Calculated properties

We ran revPBE on Hf<sub>3</sub>SeS<sub>5</sub> [No. 157] (remark: doubtful: it includes the strain energy of another functional's geometry) and found that its energy of mixing ΔE<sub>mix</sub> (reference states: HfSe<sub>2</sub> and HfS<sub>2</sub>, both in space group P-3m1) is -0.528 meV atom⁻¹.
We ran DFT-HSE06 on HfSeS [No. 8] (remark: doubtful: it includes the strain energy of another functional's geometry) and found that its energy of mixing ΔE<sub>mix</sub> (reference states: HfSe<sub>2</sub> and HfS<sub>2</sub>, both in space group P-3m1) is 0.534 meV atom⁻¹.